formula; symmetry; theory; result
cubic Sc6Sn2O; Fm-3m, #225; r2SCAN meta-GGA; "electrons per atom (filled shells, Sc 3d) 1.9; band centre from the Fermi level (filled shells, Sc 3d) -1.77 eV; electrons per atom (filled shells, Sn 5s) 1.4; band centre from the Fermi level (filled shells, Sn 5s) -8.31 eV; electrons per atom (filled shells, Sn 5p) 3.4; band centre from the Fermi level (filled shells, Sn 5p) -2.99 eV"
orthorhombic Ba2PdAuIn4; Amm2, #38; r2SCAN meta-GGA; "electrons per atom (filled shells, In 5s) 1.3; band centre from the Fermi level (filled shells, In 5s) -5.31 eV; electrons per atom (filled shells, In 5p) 2.4; band centre from the Fermi level (filled shells, In 5p) -2.44 eV"
orthorhombic Ba2VS3F2; Pnma, #62; r2SCAN meta-GGA; "electrons per atom (filled shells, Ba 5p) 6.0; band centre from the valence band top (filled shells, Ba 5p) -12.13 eV; electrons per atom (filled shells, V 3d) 3.5; band centre from the valence band top (filled shells, V 3d) -2.37 eV; electrons per atom (filled shells, S 3p) 4.8; band centre from the valence band top (filled shells, S 3p) -2.47 eV"
monoclinic SrGe2O3S2; P2_1/c, #14; r2SCAN meta-GGA; "electrons per atom (filled shells, S 3p) 4.8; band centre from the valence band top (filled shells, S 3p) -1.39 eV"